DFT results

dissociative electron ionisation of an isolated SiHFCl molecule giving neutral SiFCl, H⁺ and 2 outgoing electrons | CCSD(T)//ωB97X-D3(BJ) (remark: not checked against measurements) | thermochemical threshold Eth(0 K): 15.47 eV